DFT results

Task: estimate the HSE06 result for BeSc₂P₂Se [P6̄m2].
Answer: calculated band gap 1.31 eV